{"formula": "Sc₂MgZnGa₂ intermetallic", "sg": "P6̄m2, hexagonal", "xc": "DFT-r2SCAN", "electric field gradient Vzz at Sc [×10²¹ V/m²]": -2.87, "quadrupole asymmetry parameter for scandium": 0.00, "unsigned quadrupole coupling constant (QCC) of Sc [MHz]": 15.3, "max. NQR freq. (Sc) [MHz]": 3.27, "electric field gradient Vzz at Mg [×10²¹ V/m²]": 2.12, "quadrupole asymmetry parameter for magnesium": 0.00}
{"formula": "Nd₂H₂I₃Br", "sg": "P3m1, trigonal", "xc": "r2SCAN+rVV10 shifted to the HSE06 gap", "remark": "4f levels left out", "lowest photon energy with direct absorption coefficient α_dir ≥ 1 μm⁻¹ [eV]": 4.03, "theoretical absorption threshold measured from the band-gap energy [eV]": 0.20, "lowest photon energy with direct absorption coefficient α_dir ≥ 10 μm⁻¹ [eV]": 4.13, "α_dir(589 nm) [per μm]": 0.00, "maximum theoretical PV efficiency for a 0.5-micrometer-thick absorber (direct absorption only) [%]": 0.0}
{"formula": "copper iron indium telluride (Cu₂FeInTe₄)", "sg": "I4̄, tetragonal", "xc": "r2SCAN+rVV10", "Bader volume averaged over Cu sites [Å3]": 16.8, "Bader volume averaged over Fe sites [Å3]": 16.0, "Bader volume averaged over In sites [Å3]": 24.0, "Bader volume averaged over Te sites [Å3]": 37.4}
{"formula": "magnesium rhodium platinum silicide (Mg₂RhPt₃Si₄)", "sg": "P4̄m2, tetragonal", "xc": "DFT-r2SCAN", "unscreened intraband plasma energy [eV]": 4.71, "minimum Drude plasma frequency over polarization directions [eV]": 3.55, "lowest plasmon energy ħω_pl [eV]": 19.12, "plasmonic FOM (−Re ε/Im ε) at 633 nm": 0.27, "total solar absorptance of an opaque surface [%]": 38, "T_lum (film thickness 10 nm) [%]": 26}